First-principles data

the bcc Mo(110) / 3.6 B atoms per nm² / bcc Mo(110) junction, listed from the bottom up, close-packed rows parallel; r²SCAN (remark: an idealized interface); Bader charge transfer per unit area, B (positive when the B donates electrons): -2.6 e/nm²